First-principles data

formula, symmetry, system, theory, net spin on all the Ga atoms [electrons], net spin on all the In atoms [electrons], net spin on all the O atoms [electrons], net spin on all the Zn atoms [electrons]
indium gallium zinc oxide, P2/m, "Zn on the Ga site, spin-1 center with charge +1 and pseudo-Cs symmetry, Ga/Zn row-ordered model", DD-PBE0 on HSE06 geometries, -0.02, -0.01, 1.99, 0.04